First-principles data

HSE12 run on MgCd2ZnTe4 (Pmm2, orthorhombic) finished: hole conductivity effective mass (directional harmonic mean) = 0.287 m₀, isotropic shear modulus μ (Hill approximation) = 16.50 GPa, Young's modulus (Voigt–Reuss–Hill average) = 43.72 GPa, νH = 0.325, aggregate compressional wave velocity VP = 3.509 km s⁻¹, S-wave velocity of the polycrystalline material = 1.786 km s⁻¹
LDA run on Pb7S2Se3Te2 (R3m, rhombohedral) finished: hole conductivity effective mass (directional harmonic mean) = 0.876 m₀
optB88-vdW run on GaSBr (Pmn21, orthorhombic) (remark: doubtful) finished: hole conductivity effective mass (directional harmonic mean) = 1.232 m₀
LDA run on In2CS (P-4m2, tetragonal) finished: hole conductivity effective mass (directional harmonic mean) = 0.120 m₀
HSE06 run on Cd3In2GaSb3S3 (Cm) finished: hole conductivity effective mass (directional harmonic mean) = 0.133 m₀, mixing energy relative to CdGaSbS and CdInSbS in the R3m structure = -0.636 meV per atom
PBEsol+D3 run on KCaBiI6 (P312, trigonal) (remark: doubtful) finished: hole conductivity effective mass (directional harmonic mean) = 2.177 m₀
PBEsol run on CaMgTi2O6 (R3, rhombohedral) (remark: doubtful) finished: hole conductivity effective mass (directional harmonic mean) = 1.965 m₀
r²SCAN run on CaCd2Zn2Te5 (Imm2, orthorhombic) finished: hole conductivity effective mass (directional harmonic mean) = 0.672 m₀
HSE06+D3(BJ) run on Ca2O2BrCl (C2/m) (remark: doubtful) finished: hole conductivity effective mass (directional harmonic mean) = 1.714 m₀
PBEsol run on CaCu2GeS4 (I222, orthorhombic) finished: hole conductivity effective mass (directional harmonic mean) = 0.787 m₀, isotropic shear modulus μ (Hill approximation) = 15.48 GPa, Young's modulus (Voigt–Reuss–Hill average) = 43.13 GPa, νH = 0.393, aggregate compressional wave velocity VP = 4.792 km s⁻¹
r²SCAN run on LiLaRhSb (F-43m, cubic) finished: hole conductivity effective mass (directional harmonic mean) = 0.274 m₀
LDA run on MgAu2SiSSe3 (Cm, monoclinic) (remark: doubtful: the gap is so narrow that the bands may be inverted) finished: hole conductivity effective mass (directional harmonic mean) = 0.373 m₀
r²SCAN run on PtAs2 (C2/c, monoclinic) (remark: doubtful) finished: hole conductivity effective mass (directional harmonic mean) = 0.948 m₀
r²SCAN run on RbK2TaSe4 (I-42m, tetragonal) finished: hole conductivity effective mass (directional harmonic mean) = 1.385 m₀, max. Γ phonon freq. (computed cell) = 273.4 1/cm
optPBE-vdW run on Bi4Se4IBr2Cl (Cm, monoclinic) finished: hole conductivity effective mass (directional harmonic mean) = 2.440 m₀, mixing energy relative to Bi2Se2IBr and Bi2Se2BrCl in the Pm structure = 2.828 meV per atom
r2SCAN+SOC run on AcSBr (P4/nmm, tetragonal) (remark: doubtful) finished: hole conductivity effective mass (directional harmonic mean) = 0.956 m₀
r2SCAN+rVV10 run on SiCO2Cl (C2/m, monoclinic) (remark: doubtful) finished: hole conductivity effective mass (directional harmonic mean) = 1.919 m₀
LDA run on Ca2SiGeO6 (Fm-3m, cubic) finished: hole conductivity effective mass (directional harmonic mean) = 0.876 m₀
MN15-L run on MgHgS2 (Pmn21, orthorhombic) (remark: doubtful) finished: hole conductivity effective mass (directional harmonic mean) = 0.668 m₀
SCAN+rVV10 run on TiAs2O6Br2 (P-3, trigonal) (remark: doubtful) finished: hole conductivity effective mass (directional harmonic mean) = 2.532 m₀
optB88-vdW run on Ag2TeI6 (P-31m, trigonal) (remark: doubtful) finished: hole conductivity effective mass (directional harmonic mean) = 0.728 m₀
PBEsol run on Mg3CdO4 (Pmm2, orthorhombic) finished: hole conductivity effective mass (directional harmonic mean) = 0.973 m₀, isotropic shear modulus μ (Hill approximation) = 45.52 GPa, Young's modulus (Voigt–Reuss–Hill average) = 121.8 GPa, νH = 0.338, aggregate compressional wave velocity VP = 6.641 km s⁻¹
rVV10 run on Ga2Te5 (C2/m, monoclinic) finished: hole conductivity effective mass (directional harmonic mean) = 0.257 m₀, isotropic shear modulus μ (Hill approximation) = 13.25 GPa, Young's modulus (Voigt–Reuss–Hill average) = 33.33 GPa, νH = 0.257
r2SCAN+D3(BJ) run on InGa2TeSSe (Cm, monoclinic) finished: hole conductivity effective mass (directional harmonic mean) = 0.663 m₀, max. Γ phonon freq. (computed cell) = 326.8 1/cm, mixing energy relative to InGa2Te2Se and InGa2S2Se in the Cm structure = 10.23 meV per atom